crystal  case  functional  remark  result
bare GaAs(110)  Al atom (bonded to 3 C, and to As of the surface) of intact adsorbed AlEt3, coverage 0.74 per nm²  PBEsol ΔSCF on r2SCAN+rVV10 geometries  its lab check passed, but had no case like this; partly dissociated, with a bond stretched by over 18%; its calibration, in a metal, may not carry over  Al 2p3/2 binding energy (referenced to the vacuum level of the adsorbate-free surface, calibrated to one measured line) 77.99 eV
bare Al(111) surface  surface Al atom (bonded to 9 Al, and to Hf of the adsorbate; 0.1 Å above the adsorbate-free surface's top heavy atom; one of 2 alike) beside intact adsorbed Hf(NEtMe)4, at a coverage of 0.69/nm²  RPBE ΔSCF on r2SCAN+rVV10 geometries  its lab check passed, but had no case like this  EB(Al 2p3/2) (EF = 0, calibrated to one experimental line) 72.52 eV; binding energy offset of the aluminum 2p3/2 photoemission peak from the substrate's own peak -0.13 eV
bare amorphous Al₂O₃ substrate  surface Al atom (bonded to 5 O; 2.4 Å below the adsorbate-free surface's top heavy atom) beside intact adsorbed AlCl3, at a coverage of 0.90/nm²  HSE06 ΔSCF on r2SCAN+rVV10 geometries  its lab check passed, but had no case like this; one small patch, and a learned potential made the glass; partly dissociated, with a bond stretched by over 18%; its calibration, in a metal, may not carry over; a bond of the surface opens  Al 2p3/2 binding energy (referenced to the vacuum level of the adsorbate-free surface, calibrated to one measured line) 80.44 eV
amorphous HfO₂ surface at a coverage of 6.7 OH per nm²  Al atom (in AlCl2; bonded to 2 Cl, and to 2 O of the surface) of the adsorbed product of the step O-H* + AlCl3 → O-AlCl2* + HCl, at a coverage of 0.84/nm²  PBEsol ΔSCF on r2SCAN+rVV10 geometries  its lab check passed, but had no case like this; one small patch, and a learned potential made the glass; its calibration, in a metal, may not carry over; the product may have lower forms  Al 2p3/2 binding energy (referenced to the vacuum level of the adsorbate-free surface, calibrated to one measured line) 78.57 eV
amorphous Ta2O5 with 4.7 OH per nm²  Al atom (in CH3Al; bonded to C, and to 3 O of the surface) of the adsorbed product of the step O-H* + O-AlMe2* → (O)2AlMe* + CH4 (earlier: AlMe3 monomer binds at O-H and loses Me as CH4), coverage 0.79 per nm²  r2SCAN ΔSCF on r2SCAN+rVV10 geometries  its lab check passed, but had no case like this; one small patch, and a learned potential made the glass; the surface is metastable, as it has a lower form; its calibration, in a metal, may not carry over; the product may have lower forms  Al 2p3/2 binding energy (referenced to the vacuum level of the adsorbate-free surface, calibrated to one measured line) 78.50 eV
hydroxylated anatase TiO2(001), with 4.7 terminal OH per nm²  Al atom (in C2H6Al; bonded to 2 C, and to 2 O of the surface) of the adsorbed product of the step O-H* + AlMe3 → O-AlMe2* + CH4, coverage 0.78 per nm²  r2SCAN ΔSCF on r2SCAN+rVV10 geometries  its lab check passed, but had no case like this; the real surface's full reconstruction is left out; its calibration, in a metal, may not carry over; the product may have lower forms  Al 2p3/2 binding energy (referenced to the vacuum level of the adsorbate-free surface, calibrated to one measured line) 78.13 eV
bare RuAl(110) surface  surface Al atom (bonded to 6 Ru and 3 Al, and to Ni of the adsorbate; 0.1 Å below the adsorbate-free surface's top heavy atom; one of 2 alike) beside intact adsorbed NiCp2, at a coverage of 1.00/nm²  r2SCAN ΔSCF on r2SCAN+rVV10 geometries  its lab check passed, but had no case like this; partly dissociated, with a bond stretched by over 18%; its calibration, in a metal, may not carry over  EB(Al 2p3/2) (EF = 0, calibrated to one experimental line) 71.60 eV
bare AlN(101̄0) surface  surface Al atom (bonded to 3 N, and to F of the adsorbate; 0.1 Å above the adsorbate-free surface's top heavy atom; one of 2 alike) beside intact adsorbed BF3, at a coverage of 1.08/nm²  HSE06 ΔSCF on r2SCAN+rVV10 geometries  its lab check passed, but had no case like this; its calibration, in a metal, may not carry over; at best metastable, as a reacted form is lower; a bond of the surface opens  Al 2p3/2 binding energy (referenced to the vacuum level of the adsorbate-free surface, calibrated to one measured line) 78.16 eV